First-principles data

Ta2N (space group P-31m), Ge dissolved, chemical-potential range limited by precipitation of the pure elements or by vacancies forming spontaneously, without other compounds as competing phases; r²SCAN (remark: this method missed its lab check); equilibrium activation energy of diffusion by Ta vacancies, from its most stable site (Ta-rich) 5.73 eV; equilibrium activation energy of diffusion by Ta vacancies, from its most stable site (N-rich) 3.73 eV
Ta2C (space group P-3m1), Li dissolved, chemical-potential range limited by precipitation of the pure elements or by vacancies forming spontaneously, without other compounds as competing phases; r²SCAN (remark: this method missed its lab check); equilibrium activation energy of diffusion by Ta vacancies, from its most stable site (Ta-rich) 8.11 eV; equilibrium activation energy of diffusion by Ta vacancies, from its most stable site (C-rich) 7.01 eV